According to HSE06@PBE, a two-dimensional crystal of orthorhombic antimony(III) selenide (1 ML) has a theoretical lowest direct band-gap energy E_dir of 1.304 eV. In experiments on bulk Sb2Se3 (orthorhombic, Pnma), the smallest direct gap is 1.17 eV (298 K).
According to r²SCAN, a Bi_Sb center in Hf4AlC2Sb [P-6m2, No. 187] (1/4 substitution) has an electronic DOS in a window of about ±0.4 eV centered on the Fermi energy of 0.347 states/eV per atom.
According to rev-vdW-DF2, the (110) Sc2RuNi surface [Fm-3m, No. 225] (slab thickness = 8.9 Å) (remark: doubtful: it includes the strain energy of another functional's geometry) has a γ_surf of 1.9 J m-2.
According to r²SCAN, Si substituting for O (site 3 of 3) in MgLa2TiO6 [P21/c] (1 in 24) has a unit-cell parameter a of 5.693 Å, a lattice parameter b of 5.683 Å, a cell parameter along the c axis of 9.779 Å, a mean distance between the dopant and its 2 nearest neighbours of 2.359 Å and a relative change in volume per atom of 4.591 %.
According to SCAN, a Ga_i (q = 0) center in MgGa3 [Pm-3m, No. 221] (supercell size: 32 atoms) (remark: doubtful) has an electronic DOS in a window of about ±0.4 eV centered on the Fermi energy of 0.349 states/eV per atom.
At the PBEsol level, Y6Co3PdAu2C3 [C2/m, No. 12] shows an electronic DOS in a window of about ±0.4 eV centered on the Fermi energy of 0.477 states/eV per atom and a formation energy referenced to the P4/mmm phases of Y2CoPdC and Y2CoAuC of -0.159 meV/atom.
At the PBEsol level, the (100) CaFeIrP2 surface [I-4m2, No. 119] (slab thickness = 3.9 Å) shows an electronic DOS in a window of about ±0.2 eV centered on the Fermi energy of 0.775 states/eV per atom and a spin polarisation of the electronic states near the Fermi level of -15.52 %.
According to r²SCAN, GdV2O4 [I4_1/amd, No. 141] (remark: not the ground state) has an electronic DOS in a window of about ±0.4 eV centered on the Fermi energy of 0.284 states/eV per atom, a spin polarisation of the electronic states near the Fermi level of 98.95 % and a maximum local spin moment of 6.774 μ_B.
At the PBEsol level, La3GaO [P4/mmm, No. 123] shows an electronic DOS in a window of about ±0.2 eV centered on the Fermi energy of 0.880 states/eV per atom, a Hill shear modulus of 21.71 GPa, a polycrystalline Young's modulus (Hill) of 58.05 GPa, an elastic tensor component C11 of 83.53 GPa, an elastic tensor component C12 of 66.22 GPa and an elastic tensor component C13 of 51.52 GPa.
At the SevenNet-l3i5 (machine-learned potential) level, K2MgGeS4 [I-42m] (remark: without LO-TO splitting) shows an ω_max(Γ) of 374 1/cm.
According to r²SCAN, the (010) Sc5AlN6 surface [Cmmm, No. 65] (slab thickness = 6.6 Å) has a ⟨d_NN⟩ of 2.120 Å, a separation of the film's two opposite outermost atomic planes of 4.401 Å and a closest atom–atom distance of 2.021 Å.
According to r²SCAN, BeZnTe2 [Cm, No. 8] has a bulk modulus K of 55 GPa.
At the HSE06 level, a F_i (q = 0) center in MnTe2S6 [C2/m, No. 12] (27-atom cell, chemical potentials of the pure elements) (remark: doubtful: it includes the strain energy of another functional's geometry) shows a defect formation enthalpy ΔH_f of -2.1 eV.
According to r2SCAN+SOC, W substituting for Ta in TiSi3TaC5 [P3m1] (1 in 4) has an electronic DOS in a window of about ±0.4 eV centered on the Fermi energy of 0.170 states/eV per atom.
At the r²SCAN level, the (100) surface plane of tin(II) selenide (SnSe) [I4/m, No. 87] (slab thickness = 11.4 Å) shows a γ_surf of 0.1 J m-2.
At the r²SCAN level, a Si_Ge center in LaYGeSe [R3m, No. 160] (1/7 substitution) shows a ΔE_sub of 0.5 eV.
According to PET-OMAD-S (machine-learned potential), a neutral Ga vacancy (4-fold site) in LaRuNiGa2 [P4/nmm] (30-atom cell, from the pure elements) (remark: doubtful: the cell's symmetry or starting geometry may have kept it from a lower structure) has a defect formation enthalpy ΔH_f of 1.3 eV.
At the PET-OMAD-S (machine-learned potential) level, Ti3AgTe6 [R-3] (remark: without LO-TO splitting) shows an ω_max(Γ) of 265 1/cm.
According to r2SCAN+SOC, ordered Hf0.5Zr0.5Sb0.5As0.5 [P-3m1, No. 164] has an electronic DOS in a window of about ±0.4 eV centered on the Fermi energy of 0.291 states/eV per atom.
According to r²SCAN, a (010) slab of SrYAuSe3 (thickness ≈ 8 Å, indices referred to the ordered cell) has a theoretical bandgap of 2.1 eV.
At the HSE06 level, a two-dimensional crystal of BiSbSeTe2 (remark: doubtful) shows an ionization potential (IP) of 5.5 eV.
According to PBEsol, Mn2CoCu3Ni2 [Fmmm, No. 69] has a mass per unit volume of 8.830 g/cm3, a ⟨d_NN⟩ of 2.494 Å, a unit-cell parameter a of 6.896 Å, a lattice parameter b of 7.212 Å, a cell parameter along the c axis of 7.213 Å and a mean separation ⟨d⟩ between cobalt and its 12 closest neighbors of 2.513 Å.
At the r2SCAN+SOC level, a V_Nb (q = 0) center (site 1 of 3) in Nb7Rh [R-3m, No. 166] (supercell size: 32 atoms) shows an electronic DOS in a window of about ±0.4 eV centered on the Fermi energy of 0.932 states/eV per atom.
According to r²SCAN, an Al_In center (site 1 of 3) in Rh4NiIn5 [P4/mmm, No. 123] (1/20 substitution) has an electronic DOS in a window of about ±0.4 eV centered on the Fermi energy of 0.431 states/eV per atom.